Calculations on tetragonal perovskite TiBaO<sub>3</sub> (at the lattice parameters of PbTiO<sub>3</sub>) with DFT-PBEsol yield a lowest zone-centre optic mode frequency (negative when imaginary) of 166.2 cm⁻¹.

Calculations on NiSi<sub>2</sub> (No. 225) (uniaxial ε_[111] = +2%, ε<sub>⊥</sub> = 0) with DFT-PBEsol yield a density of states within about 0.2 eV of the Fermi energy of 0.304 states/eV per atom, a mean Fermi speed of 6.564 10⁵ m/s, an elastic strain energy of 4.143 meV/atom and a σ (uniaxial, tension positive) of 5.119 GPa.

Calculations on ZrAl<sub>2</sub>ZnN<sub>4</sub> (No. 6) (at 6 GPa) with DFT-PBEsol yield an electron band mass of 0.37 m₀.

With RPBE, we obtain for HfZr2SiO8 (Pmm2) (remark: doubtful: it includes the strain energy of another functional's geometry) an enthalpy of formation of -2.87 eV per atom.

With DFT-PBE, we obtain for NiPtSi<sub>3</sub> (No. 156) a density of states within about 0.2 eV of the Fermi energy of 0.445 states/eV per atom.

Calculations on In<sub>2</sub>Ti<sub>4</sub>CN (No. 164) (+1.5% uniaxial strain parallel to [11-20]) with DFT (LDA) yield a density of states within about 0.2 eV of the Fermi energy of 0.390 states/eV per atom.

With DFT (LDA), we obtain for TaSbO<sub>5</sub> (No. 6) an enthalpy of formation of -2.39 eV per atom.

Measurements on Se (hexagonal, P3121) at ambient pressure find a band gap of 1.74 eV (300 K, direct). With DFT-HSE06, we obtain for Se (No. 12) (at 4.5 GPa) a calculated band gap of 0.00 eV.